DFT results

Task: estimate the r2SCAN+rVV10 result for a Si atom (bonded to N and 3 C) of intact adsorbed SiMe3(NMe2) on clean (111) facet of bixbyite-structured In2O3 (coverage 0.56 per nm²).
Answer: Si–N bond length 1.83 Å, shortest Si-C bond distance 1.86 Å, maximum bond distance r_max(Si–C) 1.88 Å and vertical position with respect to the top non-H surface atom prior to adsorption 2.3 Å